Computed values

Mo4Se7S, sheet, -1% biaxial strain in its plane | PBEsol (remark: doubtful) | conduction band minimum below the vacuum level: 3.71 eV
CrSiTe3, free-standing 2D crystal, +2% biaxial strain in its plane | PBE | conduction band minimum below the vacuum level: 4.46 eV